DFT results

## trigonal Zn5HgSe5Te (No. 156)
WC results
remark: doubtful: it includes the strain energy of another functional's geometry
formation energy: -0.5 eV atom⁻¹

## lisitsynite (KBSi2O6), at 3 GPa
DFT-PBE results
theoretical bandgap energy: 5.8 eV

## rhombohedral ZrVWC2 (No. 160)
PET-OMAD-S (machine-learned potential) results
mean atomic volume: 12 Å^3/atom

## monoclinic PdPtGeSi (No. 6)
DFT-PBE results
shortest bond length from Si to its first coordination sphere: 2.423 Å
first-shell Si bond distance (max.): 2.976 Å

## rhombohedral Mn2Ir4HgGe (No. 166), +1.5% biaxial strain in the (0001) plane
DFT-PBEsol results
net magnetic moment μ: 1.0 Bohr magnetons per atom

## rhombohedral La2YAlO6 (No. 148)
DFT-HSE06 results
theoretical direct band gap: 6.326 eV

## monoclinic PtNiGeSi (No. 4), -1.5% uniaxial strain along [100]
SCAN results
electronic density of states near the Fermi level (within about 0.2 eV): 0.423 states/eV per atom

## orthorhombic TiNbO4 (No. 31)
DFT-r2SCAN results
mean atomic volume: 11 Å^3/atom